DFT results

At the PBEsol on HSE06 geometries level, the Li(Zn)-V(Zn) associate in ZnO (charge -1, spin 1, about C1 symmetry, nucleus: Zn with 4 O at 1.90 to 2.02 Å, 3.92 Å from the atom with the most spin) (remark: the isotropic part lacks core polarization) shows an isotropic ⁶⁷Zn hyperfine coupling a of -6.80 MHz and an axial ⁶⁷Zn hyperfine coupling b (A∥ = a + 2b) of -1.08 MHz.